DFT results

compound & space group & method & computed E_gap [eV] \\
\hline
AlNbO4 & P-4m2 & HSE06@PBE & 4.33 \\